Computed values

At the r2SCAN meta-GGA level, LuO3Ti (space group Cc) (remark: the magnetic order is undecided) shows a magnetic moment per atom of 0.07 Bohr magnetons per atom. At the r2SCAN meta-GGA level, Al5Fe2Hf2Ir3Os5Ta2Zr (space group C2) shows a magnetic moment per atom of 0.00 Bohr magnetons per atom. At the r2SCAN meta-GGA level, Gd15O24Ti (space group R-3) (remark: the magnetic order is undecided) shows a magnetic moment per atom of 0.50 Bohr magnetons per atom. At the r2SCAN meta-GGA level, C8CsO2P4Se6Ta16 (space group P-6m2) shows a magnetic moment per atom of 0.00 Bohr magnetons per atom. According to r2SCAN meta-GGA, RbKCu2Te2 (space group P-3m1) has a magnetic moment per atom of 0.00 Bohr magnetons per atom. At the r2SCAN+rVV10 level, Hf6N7Na2 (space group R-3m) shows a magnetic moment per atom of 0.00 Bohr magnetons per atom. According to r2SCAN meta-GGA, N12O4PTi12 (space group I-43m) has a magnetic moment per atom of 0.00 Bohr magnetons per atom. At the DFT (PBEsol) level, Ag15BCd8Ge7Se32Zn (space group P1) shows a magnetic moment per atom of 0.00 Bohr magnetons per atom. At the r2SCAN meta-GGA level, AlAsO4 (space group Cmmm) shows a magnetic moment per atom of 0.00 Bohr magnetons per atom. According to r2SCAN meta-GGA, CoGa2Zr (space group I4mm) (remark: the magnetic order is undecided) has a magnetic moment per atom of 0.00 Bohr magnetons per atom. According to HSE06 hybrid DFT, B2FeO6Tl (space group R-3) has a magnetic moment per atom of 0.00 Bohr magnetons per atom. According to r2SCAN meta-GGA, B2HSV5 (space group I4/mcm) has a magnetic moment per atom of 0.00 Bohr magnetons per atom. According to r2SCAN meta-GGA, FeNi3 (space group P4/mmm) has a magnetic moment per atom of 1.24 Bohr magnetons per atom. Measurements on Fe0.25Ni0.75 (Pm-3m) find a saturation moment per atom of 1.22 μB (single crystal, 300 K, atomically ordered, volume magnetization). According to r2SCAN+rVV10, Ba3La13Bi12 (space group R3) has a magnetic moment per atom of 0.30 Bohr magnetons per atom. At the r2SCAN meta-GGA level, CsPd2As2 (space group Cmcm) shows a magnetic moment per atom of 0.00 Bohr magnetons per atom. At the r2SCAN meta-GGA level, LiSc4Zn5 (space group C2/m) shows a magnetic moment per atom of 0.00 Bohr magnetons per atom.